Computed values

| Crystal | System | Method | Remark | Orientationally averaged ε∞ |
|---|---|---|---|---|
| Gd/F co-substituted tetragonal Hf0.5Zr0.5O2 of space group P42/nmc, with Gd on 12.5% of cation sites and F on 6.25% of anion sites | zero stress, one Hf14Zr14Gd4O60F4 special quasirandom structure (SQS) | r²SCAN | not checked against measurements; the tetragonal cell is distorted, and is tetragonal only on average | 4.70 |
| P21/c monoclinic phase of Hf0.5Zr0.5O2 with Mg dopants on 6.25% of cation sites and W co-dopants on 6.25% | zero stress, one Hf14Zr14Mg2W2O64 special quasirandom structure (SQS) | LDA | not checked against measurements | 5.24 |